| Compound | Theory | Remark | Electron barrier height [eV] | Hole barrier height [eV] |
|---|---|---|---|---|
| β-Ta2N(10-10)/orthorhombic BaBr2(001) contact | r2SCAN+rVV10 with HSE06 band edges | this method failed a lab check: a barrier's change between two metals on one substrate | 1.17 | 4.03 |